First-principles data

cubic silicon diphosphide, (001) surface, 8.5 Å thick layer | PET-OMat-S (machine-learned potential) | surface energy: 0.51 J m⁻²
zinc-blende iron mononitride, (110) surface, 9.0 Å thick layer | PET-OMat-S (machine-learned potential) | surface energy: 1.36 J m⁻²
GeSbTi (P4/nmm), (100) surface, 5.5 Å thick layer | SevenNet-0 (machine-learned potential) | surface energy: 1.01 J m⁻²
B20 cobalt monosilicide, (001) surface, 6.6 Å thick layer | SevenNet-0+D3(BJ) (machine-learned potential) | surface energy: 2.10 J m⁻²
GeN4Si2 (P2_1/m), (010) surface, 5.9 Å thick layer | SevenNet-0 (machine-learned potential) | surface energy: 2.31 J m⁻²
rock-salt tin(II) telluride (Fm-3m), (110) surface, 11.3 Å thick layer | MS2 | surface energy: 0.40 J m⁻²
Ca2MnO8Ti2 (C2/m), (110) surface, 5.2 Å thick layer | DFT (r2SCAN) (remark: doubtful: it includes the strain energy of another functional's geometry) | surface energy: 1.04 J m⁻²
MgO3Zn2 (Imm2), (010) surface, 9.8 Å thick layer | DFT-PBE | surface energy: 0.90 J m⁻²
Si6TaVW (I4mm), (110) surface, 4.5 Å thick layer | MACE-MPA-0 (machine-learned potential) | surface energy: 1.70 J m⁻²
RuRhCoAl3 (Amm2), (010) surface, 4.1 Å film | DFT-PBE (remark: doubtful: it includes the strain energy of another functional's geometry) | surface energy: 2.40 J m⁻²
monoclinic HfO2 (P21/c), (001) surface, 7.8 Å film | DFT (r2SCAN) (remark: doubtful: it includes the strain energy of another functional's geometry) | surface energy: 1.65 J m⁻²
ordered In0.5Ga0.5As (P3m1), (11-20) surface, 4.2 Å thick layer | DFT (LDA) (remark: doubtful: it includes the strain energy of another functional's geometry) | surface energy: 0.51 J m⁻²